Calculated properties

| Compound | Space group | Theory | Formation energy [eV/atom] |
|---|---|---|---|
| LaScCo$_2$GeSi | Imm2, no. 44 | r²SCAN+rVV10 | -0.62 |